With r²SCAN, we obtain for Si substituting for Ru at the Σ3 (112)[1-10] symmetric tilt grain boundary in RuAl with the CsCl structure (Γ = 1/0.87 atoms/nm²) (remark: not checked against measurements; the host has moments that may be an artifact) a solute binding energy at the most stable site relative to a substitutional site in bulk RuAl, negative if bound of -0.85 eV.